First-principles data

With r2SCAN-D4//ωB97X-D3(BJ), we obtain for the gas-phase dissociative ionization e⁻ + GaMe(OiPr) → GaMe + OiPr⁺ (rearranged) + 2 e⁻ (remark: not checked against measurements) a thermodynamic threshold energy at 0 K of 8.12 eV.
Calculations on the gas-phase ion-pair formation e⁻ + nBu → CH3CH2CH2CH⁺ (rearranged) + H⁻ + e⁻ (parent molecule: butyl radical) with B2GP-PLYP-D3(BJ)//ωB97X-D3(BJ) (remark: not checked against measurements) yield a thermodynamic threshold energy at 0 K of 10.22 eV.
With PBE0-D3(BJ)//ωB97X-D3(BJ), we obtain for the gas-phase dissociative electron attachment e⁻ + CH2NHMe → NHMe + CH2⁻ (parent molecule: methylaminomethyl radical) (remark: not checked against measurements) a thermodynamic threshold energy at 0 K of 3.68 eV.
Calculations on the gas-phase dissociative ionization e⁻ + Nb(NtBu)Cl → Nb(NtBu)⁺ + Cl + 2 e⁻ with ωB97M-V//ωB97X-D3(BJ) (remark: not checked against measurements) yield a thermodynamic threshold energy at 0 K of 11.06 eV.